First-principles data

surface obtained by adding 7.3 Cl atoms per nm² to bare Al(111), recoil ejection of AlCl2 from the surface, kick along the outward normal to the group AlCl2 as a whole, which has 2 Al-Cl bonds to the surface and whose Al lies 2.07 Å below the highest atom, 0.83 nm² cell at 0 K by RPBE on r2SCAN geometries (remark: the same calculation in r2SCAN missed its lab check on differences between elements' cohesive energies) -> energy cost of removing a neutral AlCl2 group with both fragment and surface held rigid 3.37 eV
adsorbate-free rutile SnO2(110), recoil ejection of Sn from the surface, kick along the outward normal to the Sn atom, which has 5 Sn-O bonds to the surface and lies 1.59 Å below the highest atom, 1.29 nm² cell at 0 K by DFT (r2SCAN) (remark: not checked against measurements) -> unrelaxed binding energy of Sn (cost of removal as a neutral atom, all atoms fixed) 14.90 eV
initially bare Mo(110), then modified (added H: 3.6 per nm²), recoil ejection of H from the surface, kick along the outward normal to the H atom, which has 3 H-Mo bonds to the surface and is outermost, 0.84 nm² cell at 0 K by DFT (r2SCAN) (remark: this method missed its lab check on differences between elements' cohesive energies) -> unrelaxed binding energy of H (cost of removal as a neutral atom, all atoms fixed) 3.20 eV
α-Al2O3 (0001) surface after substituting 2 F for O at 2.9 per square nanometre, starting from the bare surface, recoil ejection of F from the surface, kick along the outward normal to the F atom, which has 2 F-Al bonds to the surface and lies 0.32 Å below the highest atom, 1.37 nm² cell at 0 K by PBEsol on r2SCAN geometries (remark: not checked against measurements) -> unrelaxed binding energy of F (cost of removal as a neutral atom, all atoms fixed) 7.87 eV